BeVF4 (Cmcm) was studied in r²SCAN with spin–orbit coupling, where its magnetic anisotropy constant equals 0.046 MJ/m³ and its magnetic anisotropy energy equals 0.020 meV per magnetic atom.

C12H18CuN4O4 (P21) was studied in r²SCAN+rVV10, where its mean Bader basin volume (N) equals 11.9 Å³, its mean Bader basin volume (H) equals 5.1 Å³, its mean Bader basin volume (Cu) equals 10.7 Å³, its mean Bader basin volume (C) equals 8.5 Å³ and its mean Bader basin volume (O) equals 18.5 Å³.

Pd$_{10}$CaP$_{3}$ (Fm$\bar{3}$m, No. 225) was studied in r2SCAN, where its states at the Fermi level per eV per atom of its element (Ca 3d) equals 0.086, its states at the Fermi level per eV per atom of its element (Pd 4d) equals 0.16 and its states at the Fermi level per eV per atom of its element (P 3p) equals 0.21.

Dy2NiSn6 (Cmmm) was studied in r2SCAN, where its nearest neighbours (Ni–Sn) equals 2.67 Å, its nearest neighbours (Sn–Sn) equals 2.93 Å and its nearest neighbours (Dy–Sn) equals 3.16 Å.

Within r²SCAN+rVV10, PdK$_{2}$As$_{2}$ (Cmcm, No. 63) is found to have a mean electron effective mass of 1.10 m_e.

Within r2SCAN, V$_{3}$Y$_{2}$Ge$_{4}$ (P2$_{1}$/c, No. 14) is found to have a net magnetic moment of 0.00 μB/atom.

SrCa6Mg5 (Cmmm) was studied in r2SCAN, where its nearest neighbours (Ca–Mg) equals 3.36 Å and its nearest neighbours (Sr–Ca) equals 3.67 Å.

Within r2SCAN, RhNb$_{2}$Ti$_{5}$ (Fmm2, No. 42) is found to have a field gradient Vzz (Nb) of 4.21 ×10²¹ V/m², a field gradient's asymmetry (Nb) of 0.63, a quadrupole coupling size (Nb) of 32.6 MHz, a highest NQR line (Nb) of 5.25 MHz, a field gradient Vzz (Rh) of -1.83 ×10²¹ V/m² and a field gradient's asymmetry (Rh) of 0.55.

orthorhombic kappa-Ga$_{2}$O$_{3}$ was studied in r2SCAN, where its gap slope with pressure equals 42.5 meV/GPa, its calculated gap slope with log volume equals -8.54 eV, its calculated least direct gap slope with log volume equals -8.54 eV and its hydrostatic bulk modulus equals 201 GPa. Experiment gives Ga2O3 (β, C2/m) a bulk modulus of 202 GPa.

Within r²SCAN+rVV10 shifted to the HSE06 gap, C$_{11}$H$_{7}$O$_{3}$Re (P$\bar{1}$, No. 2) is found to have a refractive index at 589 nm (at 29° from b) of 1.92, a refractive index at 589 nm (at 43° from a) of 1.97 and a refractive index at 589 nm (at 37° from c) of 2.06.

SnCdAg$_{2}$Te$_{2}$Se$_{2}$ (Fmm2, No. 42) was studied in GW (G0W0@HSE06), where its quasiparticle weight at valence top equals 0.74 and its quasiparticle weight at conduction bottom equals 0.76.

V$_{3}$SeCl$_{7}$ (Cm, No. 8) was studied in r²SCAN+U+rVV10 shifted to the HSE06 gap, where its refractive index at 589 nm (at 43° from c) equals 2.14, its refractive index at 589 nm (at 44° from a) equals 2.33 and its refractive index at 589 nm (along b) equals 2.51.